First-principles data

HSE06 predicts that a lithium substitutional on aluminum in wurtzite aluminum nitride (charge -1, spin 1/2, about C3v symmetry, nucleus: Al with 4 N at 1.85 to 1.91 Å, 4.92 Å from the atom with the most spin, mean of 3 alike) (remark: the isotropic part lacks core polarization) has an isotropic ²⁷Al hyperfine coupling a of 1.14 MHz and an axial ²⁷Al hyperfine coupling b (A∥ = a + 2b) of 0.61 MHz. RPBE//rev-vdW-DF2 predicts that MoOF$_4$ on Zn-precovered Mo(110) (14.3 Zn/nm²) (supercell area of 1.12 nm²) (remark: the same calculation in rev-vdW-DF2 missed its lab check on clean surfaces; it may split as it lands; it binds differently on the clean surface) has a change in adsorption energy from the clean surface (positive if weaker) of 1.71 eV. r2SCAN-D4//ωB97X-D3(BJ) predicts that the product complex of the gas-phase protolysis Rh(EtCp)(CO)2 + N2H4 → Rh(NH2NH)(CO)2 + EtCpH (singlet; EtCpH: 1-ethylcyclopentadiene) (remark: not checked against measurements) has an enthalpy at 298 K relative to the separated reactants of 41.7 kJ/mol. r2SCAN gives the N_O defect in a-In-Ga-Zn-O with a cation ratio of In:Ga:Zn = 5:1:6 (O site with Ga–O = 1.82 Å, Zn–O = 1.85 Å and In–O = 2.06 Å before defect formation) (remark: a learned potential made the glass; not checked against measurements, and a related check on crystals missed; one site in one model) a transition level above valence band (+1/-1) of 0.68 eV. RPBE gives substitutional Ti on the Cu site at the coincidence-site interface of Al-terminated θ-CuAl$_2$(001) and O-terminated α-quartz SiO$_2$(0001) (one solute atom per 1.08 nm², with SiO$_2$ strained 3.5% and -0.4% to fit a 3:5 surface-cell match at 15° rotation) (remark: not checked against measurements; an idealized interface, with no sites tried inside the SiO2; the partner has distorted) a segregation energy from a substitutional site in bulk CuAl2 (negative if bound) (most stable site) of -0.77 eV. r2SCAN predicts that As_Ga substitutional defect at a 30° Shockley partial with Ga core in gallium phosphide (GaP) in F$\bar{4}$3m (Burgers vector 1/6⟨112⟩, line along ⟨110⟩, glide plane (111), core structure: glide set, with its core atoms paired along the line, one defect per 15.4 Å of line) (remark: not checked against measurements; includes the potential of a charged line, which depends on the cell) has a transition level above the bulk valence band (+2/+1, at the core) of 0.89 eV and a transition level above the bulk valence band (+1/0, at the core) of 1.19 eV. PBEsol on rescaled r2SCAN geometries gives an added chlorine atom in amorphous Ta$_{75}$Si$_{25}$ (no ZPVE, mean of per-cell values) (remark: not checked against measurements; for H in metallic glasses such barriers are mostly above the measured ones; a learned potential made the glass) an activation energy of permeation (per atom, from Cl2 gas) of 2.79 eV. r2SCAN with HSE06 band edges predicts that Ru on Al's site in luzonite Ga3AlAs4 in P-43m (an ordered alloy) (remark: a charge may not be stable) has a lowest stable charge of -2 e.